Calculated properties

| Formula | Symmetry | Case | Method | Remark | Result |
|---|---|---|---|---|---|
| AlB2-type yttrium diboride | - | - | PET-OMat-S (machine-learned potential) | - | bulk modulus B$_{0}$ 150 GPa |
| InAl$_{2}$BP$_{4}$ | P3m1, trigonal | -0.75% strain applied along the [0001] axis | HSE06@PBE | - | calculated bandgap 0.92 eV |
| Ta$_{2}$W$_{3}$CN$_{4}$ | P$\bar{6}$m2, hexagonal | ε$_{biax}$ = +2% in the (11$\bar{2}$0) plane | DFT-r2SCAN | - | unit-cell parameter a 2.955 Å; lattice parameter c 14.67 Å; D$_{calc}$ 14.92 g/cm3; average nearest-neighbor distance 2.197 Å; shortest Ta–neighbor distance in the first coordination shell 2.225 Å; maximum first-shell Ta–neighbour separation r$_{max}$ 2.368 Å |
| HfVO$_{4}$ | P4/mmm, tetragonal | - | PET-OMat-S (machine-learned potential) | - | cell volume per atom 10.1 A^3/atom |
| Ti$_{4}$MoN$_{5}$ | P$\bar{6}$m2, hexagonal | - | DFT-PBEsol | - | density of states N(E) averaged over approximately E$_{F}$ ± 0.2 eV 0.748 states/eV per atom |
| NaCl-type strontium sulphide | - | at 3 GPa | DFT-PBEsol | - | average electron effective mass 0.38 m_0 |
| BaCaMgTeO$_{6}$ | F$\bar{4}$3m, cubic | - | DFT-PBEsol | doubtful | hole effective mass (harmonic mean over directions) 1.113 m_0 |
| Pb$_{2}$CGe | P$\bar{4}$m2, tetragonal | - | rev-vdW-DF2 | - | lowest zone-centre optic mode frequency (negative when imaginary) 40.51 cm⁻¹ |